DFT results

Crystal & Symmetry & System & Method & Result \\
\hline
chalcopyrite CdSnAs2 & I-42d & +1.5% biaxial strain in the (110) plane & GGA-PBEsol & strain normal to the (110) plane -1.135 % \\
Ba1 Cd3 Mg2 & P4/mmm, tetragonal & - & r²SCAN+rVV10 & volume 25.1 Å³ per atom \\